formula & space group & case & method & calculated E$_{gap}$ [eV] \\
\hline
TiZr$_{2}$Rh$_{4}$Zn & R$\bar{3}$m & - & GGA-PBEsol & 0.00 \\
C$_{8}$H$_{8}$ClNO$_{6}$ & P$\bar{1}$ & - & HSEsol & 3.68 \\
TiGeO4 & I-4 & on the lattice of SiGeO4 & CAM-B3LYP & 9.43 \\
RbCO & I4/mmm & - & HSE & 3.56 \\
FePt$_{3}$ & P4/mmm & - & HISS & 0.00 \\
VReTe4 & Cm & at 4 GPa & HSEsol & 0.00 \\
Ti$_{2}$FePd$_{9}$ & P4/mmm & - & HSE12s & 0.00 \\
Mg5Zr3 & I4/mmm & - & DFT-LDA & 0.00 \\
SnS$_{3}$ & P4/nmm & - & DFT-LDA & 0.00 \\
La$_{4}$Ag$_{3}$Au & P4/mmm & 2 GPa & HSE & 0.00 \\
W3S2Se4 & P3m1 & - & sX-LDA & 1.05 \\
Ag$_{2}$CdMg$_{3}$Ga$_{2}$S$_{8}$ & P1 & 8 GPa & GGA-PBEsol & 2.13 \\